## Na5 Nb1 O5 [C2/c]
r2SCAN meta-GGA results
clamped-ion dielectric permittivity ε(∞): 2.85
lattice contribution to the static dielectric constant: 4.65
optical index n: 1.69
double refraction: 0.099
sub-bandgap reflectance: 0.065
α$_{el}$: 13.9 Å³ per formula unit